Computed values

amorphous indium gallium zinc oxide with an atomic ratio of In:Ga:Zn = 3:2:1, O atom (neighbours Ga at 1.81 Å (which has 4 O), Zn at 2.06 Å (5 O), In at 2.23 Å (6 O), In at 2.31 Å (6 O); 2.72 Å from the defect) at an O vacancy (charge +2; the missing O was bonded to 1 In, 2 Ga and 1 Zn; nearest metals Zn at 2.4 Å, Ga at 2.5 Å, In at 2.8 Å, Ga at 2.9 Å and Ga at 3.5 Å)
functional: LAK with a full core hole on r²SCAN geometries
remark: such values missed their lab check; a learned potential made the glass
ΔE_onset (O K-edge XAS, relative to the same atom without the defect): -0.10 eV
O K-edge NEXAFS centroid shift referenced to the same atom without the defect: -0.07 eV

amorphous In-Zn mixed oxide with a molar In-to-Zn ratio of 2:1, O atom (neighbours In at 2.08 Å (which has 5 O), In at 2.18 Å (5 O), In at 2.24 Å (6 O), In at 2.53 Å (6 O); 1.98 Å from the defect) at an O vacancy (charge +2; the missing O was bonded to 3 In; nearest metals In at 2.0 Å, In at 2.0 Å, In at 2.2 Å, In at 3.4 Å and In at 3.4 Å)
functional: LAK with a full core hole on r²SCAN geometries
remark: such values missed their lab check; a learned potential made the glass
ΔE_onset (O K-edge XAS, relative to the same atom without the defect): 0.03 eV
O K-edge NEXAFS centroid shift referenced to the same atom without the defect: -0.40 eV

amorphous In-Zn oxide (In:Zn = 1:5), O atom (neighbours Zn at 1.94 Å (which has 3 O), Zn at 2.00 Å (4 O), Zn at 2.00 Å (4 O), Zn at 2.09 Å (4 O); 2.35 Å from the defect) at an O vacancy (charge +2; the missing O was bonded to 4 Zn; nearest metals Zn at 2.0 Å, Zn at 2.4 Å, Zn at 2.4 Å, Zn at 2.5 Å and Zn at 3.2 Å)
functional: LAK with a full core hole on r²SCAN geometries
remark: such values missed their lab check; a learned potential made the glass; includes a lasting rearrangement of the glass
ΔE_onset (O K-edge XAS, relative to the same atom without the defect): -0.07 eV
O K-edge NEXAFS centroid shift referenced to the same atom without the defect: -0.34 eV

amorphous indium gallium zinc oxide with an atomic ratio of In:Ga:Zn = 2:1:2, O atom (neighbours Ga at 1.81 Å (which has 4 O), Zn at 2.01 Å (3 O), In at 2.43 Å (6 O), In at 2.51 Å (6 O); 3.15 Å from the defect) at an O vacancy (charge 0; the missing O was bonded to 3 In and 1 Zn; nearest metals In at 1.7 Å, Zn at 1.8 Å, In at 2.1 Å, In at 2.6 Å and Zn at 3.5 Å)
functional: r²SCAN with half a core hole
remark: such values missed their lab check; a learned potential made the glass
ΔE_onset (O K-edge XAS, relative to the same atom without the defect): -0.19 eV
O K-edge NEXAFS centroid shift referenced to the same atom without the defect: -0.44 eV